* ZnGeO3 (space group Pnma, no. 62): hybrid DFT (HSE06) (remark: or more) min[E_CB2(k) − E_CB1(k)] for k near the CBM (HSE06) 3 eV
* MgO: hybrid DFT (HSE06) (remark: or more) min[E_CB2(k) − E_CB1(k)] for k near the CBM (HSE06) 3 eV, minimum vertical separation between the two lowest conduction bands near the CBM (HSE06, up to 5 eV) 5.00 eV
* calcite-type InBO3 (space group R-3c): hybrid DFT (HSE06) (remark: or more) min[E_CB2(k) − E_CB1(k)] for k near the CBM (HSE06) 3 eV